DFT results

At the GFN1-xTB (tight binding) level, W<sub>2</sub>MoSe<sub>6</sub> (P-6m2, no. 187) (+1.5% (0001) biaxial strain, out-of-plane dimension fixed) (remark: doubtful: it relaxed to a cell whose proportions differ from the given one's by over 8%) shows a calculated E<sub>g</sub> (direct) of 1.170 eV. At the HISS level, Rb<sub>2</sub>TlTb<sub>3</sub>S<sub>6</sub> (C2/m, no. 12) shows a magnetic moment of 1.50 Bohr magnetons per atom. According to DFT (LDA), BaPbAs (P2<sub>1</sub>/m, no. 11) (fixed BaSbAs cell) has a calculated electronic band gap of 0.00 eV. According to DD-RSH-CAM, K<sub>2</sub>NaTa<sub>3</sub>O<sub>9</sub> (P-3m1, no. 164) has a calculated electronic band gap of 4.35 eV. According to DFT-HSE06, hcp Al (P63/mmc) has a calculated electronic band gap of 0.00 eV. Measurements on Al (phase not stated) find a band gap of 0 eV (a metal, no gap). According to HSE06+D3(BJ), C17H22B10 (P-1) (at 2 GPa) has an average electron effective mass of 3.21 m_e. According to DFT-PBEsol, ordered Ba<sub>2</sub>Sn<sub>0.75</sub>Ge<sub>0.25</sub>P<sub>2</sub> (P1, no. 1) (-2.4% (001) biaxial strain, out-of-plane dimension fixed) has an average electron effective mass of 0.42 m_e. At the MS2 level, ordered Hf<sub>0.25</sub>Zr<sub>0.5</sub>Ti<sub>0.25</sub>S<sub>2</sub> (C222, no. 21) (remark: doubtful: it includes the strain energy of another functional's geometry) shows a ΔE<sub>f</sub> of -1.49 eV per atom. At the DFT-r2SCAN level, Zr<sub>2</sub>TiRh<sub>3</sub> (Immm, no. 71) (under uniaxial strain of +1.5% in the [001] direction) shows a unit-cell edge length a of 3.177 Å, a cell parameter along the b axis of 4.314 Å, a unit-cell edge length c of 14.97 Å, a crystal density of 8.726 g/cc, a mean nearest-neighbor separation of 2.661 Å and a shortest Ti–neighbor distance in the first coordination shell of 2.611 Å. According to DFT-PBEsol, Ba<sub>2</sub>CdO<sub>3</sub> (Pnma, no. 62) has a ΔE<sub>f</sub> of -2.17 eV per atom. According to DFT-HSE06, GeSe2 (P41212) (+1.5% shear strain between [100] and [001]) has a calculated electronic band gap of 1.98 eV. Measurements on unstrained GeSe2 (amorphous) find an optical gap of 2.2 eV (optical absorption). At the DFT-PBEsol level, InBiS<sub>2</sub> (C2/m, no. 12) (pressurized to 1.5 GPa) shows a calculated electronic band gap of 0.00 eV.